formula; case; functional; remark; result
aqueous reaction of [Al(OH)₃-NH₂]⁻, a cluster representing AlN in basic solution, with OH⁻ to cleave the Al-N bond; 3 additional explicit water molecules, 1 M etchant, hydrolysis; PBE0-D3(BJ)/SMD//B3LYP-D4; "this method missed its lab check; continuum solvation is poor at so high a charge; the metal has fewer neighbors than in many solids, so may react far more easily than its film; the metal may hold too few waters; ωB97M-V's barriers on metals are below measured ones"; "Gibbs energy barrier at 25 °C (largest rise from the reactants or any minimum reached first) 7.7 kJ/mol; log10 of the Eyring rate per bond in s⁻¹ (25 °C, 1 mol/L of etchant) 11.4"
acidic Si–C hydrolysis (cluster: SiF₃-CH₃, model for: low-k SiCOH, etchant: aq. H₃O⁺); 1 further explicit water, etchant at 1 mol/L, an alternative to the lowest path found, direct path with no adduct; PBE0-D3(BJ)/SMD//B3LYP-D4; "this method missed its lab check; a structure keeps a stray imaginary mode; with so few waters the separated reactants lie too high, so the etchant seems too reactive"; Gibbs energy barrier at 25 °C (largest rise from the reactants or any minimum reached first) 202.1 kJ/mol
aqueous cleavage of the Si-O bond of Si(OH)3-OCH3 (a cluster model of deposited SiO2) by HF2⁻; plus 3 explicit H2O, etchant conc. 1 M, proceeding associatively; LC-ωPBE-D3(BJ)/SMD//B3LYP-D4; this method missed its lab check; "Gibbs energy barrier at 25 °C (largest rise from the reactants or any minimum reached first) 57.8 kJ/mol; log10 of the Eyring rate per bond in s⁻¹ (25 °C, 1 mol/L of etchant) 2.7"
H₃PO₄ attack on a SiF₃-OGe(OH)₃ cluster representing oxidized SiGe with Si–O bond rupture in aqueous medium; plus 3 explicit H2O, etchant conc. 1 M, proceeding associatively; LC-ωPBE-D3(BJ)/SMD//B3LYP-D4; this method missed its lab check; "Gibbs energy barrier at 25 °C (largest rise from the reactants or any minimum reached first) 34.0 kJ/mol; log10 of the Eyring rate per bond in s⁻¹ (25 °C, 1 mol/L of etchant) 6.8"
reaction Si(GeH₃)(OH)₂-GeH₃ + HF + CH3COOH (aq, Si-Ge cleavage, SiGe cluster model); 3 more waters included explicitly, 1 mol dm⁻³ etchant with its components already associated, proceeds associatively; ωB97M-V/SMD//B3LYP-D4; "this method missed its lab check; ωB97M-V's barriers for Ge and SiGe are far above those from measured etch rates"; "Gibbs energy barrier at 25 °C (largest rise from the reactants or any minimum reached first) 52.1 kJ/mol; log10 of the Eyring rate per bond in s⁻¹ (25 °C, 1 mol/L of preassociated etchant) 3.7"
aqueous reaction in which water splits the Si-O bond of Si(OH)₃-OPO(OH)₂ (a molecular model of phosphosilicate glass); neat H₂O, associative path, 3 added explicit H₂O; DLPNO-CCSD(T)/CBS//B3LYP-D4 plus ωB97M-V/SMD solvation; this method missed its lab check; "Gibbs energy barrier at 25 °C (largest rise from the reactants or any minimum reached first) 48.7 kJ/mol; log10 of the Eyring rate per bond in s⁻¹ (25 °C, in pure water) 4.3"
the aqueous cleavage of the Si-Ge bond of SiH(SiH3)2-GeH3 (a cluster model of SiGe) by HF; 3 further explicit waters, etchant at 1 mol/L, associative path; ωB97M-V/SMD//B3LYP-D4; "this method missed its lab check; ωB97M-V's barriers for Ge and SiGe are far above those from measured etch rates"; "Gibbs energy barrier at 25 °C (largest rise from the reactants or any minimum reached first) 106.1 kJ/mol; log10 of the Eyring rate per bond in s⁻¹ (25 °C, 1 mol/L of etchant) -5.8; log10 of the second-order Eyring rate constant per bond in L mol⁻¹ s⁻¹ (25 °C, dilute limit) -5.8"
aqueous cleavage of the Si-O bond of Si(OH)2-O in the ring Si(OH)2O(Si(OH)2O)2 (a cluster model of strained SiO2) by OH⁻; 3 additional explicit H₂O, etchant at 1 mol L⁻¹, alternative pathway (associative) rather than the lowest found; r²SCAN-D4/SMD//B3LYP-D4; this method missed its lab check; Gibbs energy barrier at 25 °C (largest rise from the reactants or any minimum reached first) 56.8 kJ/mol